| crystal | case | functional | remark | ⁶⁷Zn C_Q [MHz] | asymmetry η_Q of the quadrupole coupling tensor |
|---|---|---|---|---|---|
| amorphous InGaZnO4 | Zn atom (bonded to 5 O; 3.25 Å from the defect) at an O vacancy (charge 0; the missing O was bonded to 2 In, 1 Ga and 1 Zn; nearest metals In at 1.9 Å, Zn at 2.0 Å, Ga at 2.0 Å, In at 2.1 Å and Zn at 3.3 Å) | r2SCAN | such values missed their lab check; a learned potential made the glass | 17.6 | 0.12 |